TASK run on defect complex of N_O and H near the interface of amorphous SiO2 on amorphous InGaZnO4, 1.1 Å into the amorphous InGaZnO4 from interface 2 (remark: one site in one model; the glass itself may hold the carrier; the passivant doesn't stay bonded at the defect; includes a wider rearrangement of the stack; an unsure charge correction; the same calculation in HSE06 missed its lab check) finished: (+6/0) charge transition level above the VBM of amorphous InGaZnO4 = 0.38 eV
TASK run on oxygen interstitial close to the amorphous HfO2/amorphous InGaZnO4 interface, 1.1 Å into the amorphous InGaZnO4 from interface 1, bonded to 1 Hf + 1 O + 1 Zn at charge +2, bonded to 2 In + 1 Zn at charge -2 (remark: one site in one model; the glass itself may hold the carrier; includes a wider rearrangement of the stack; the defect moves or rebonds away from this site; not converged with the cell's size; the same calculation in HSE06 missed its lab check) finished: (+2/-1) charge transition level above the VBM of amorphous InGaZnO4 = 0.28 eV, (-1/-2) charge transition level above the VBM of amorphous InGaZnO4 = 0.72 eV
TASK run on S-decorated O vacancy near the interface of amorphous Al2O3 on amorphous InGaZnO4, 5.1 Å into the amorphous Al2O3 from interface 1 (remark: one site in one model; one charge is only metastable; the glass itself may hold the carrier; the passivant doesn't stay bonded at the defect; the defect moves or rebonds away from this site; includes a wider rearrangement of the stack; the same calculation in HSE06 missed its lab check) finished: (+5/+4) charge transition level above the VBM of amorphous InGaZnO4 = -0.59 eV